Computed values

Crystal; Case; Method; Remark; Result
otherwise H-covered Si(001)-2×1; "band of the bend of GeH bonded to two Si (mixed with the bend of H bonded to Ge and Si; the higher in wavenumber of 2 such; one mode per cell) at the reacting site after the step Cl* + H* → HCl(g) (with both atoms from the first of two neighbouring top atoms that aren't dimerised (SiH-Cl and GeH-H); each site atom also has an outer H), 2.4 nm² cell"; rev-vdW-DF2; the product may have lower forms; harmonic wavenumber 544 cm-1
α-cristobalite SiO2(101) with 4.9 single silanols per nm²; "band of the Si-O stretch of OH bonded to Si (mixed with the motion of the slab's own bonds; 2 modes per cell) at the reacting site after the step Hf-O-H* + SiCl4 → Hf-O-SiCl3* + HCl (earlier: HfCl4 binds at O-H and loses Cl as HCl, then H2O replaces the grafted group's Cl with OH, releasing HCl (three times)), 1.6 nm² cell"; PBEsol; "such values missed their lab check in r2SCAN+rVV10; the product may have lower forms"; harmonic wavenumber (intensity-weighted mean) 952 cm-1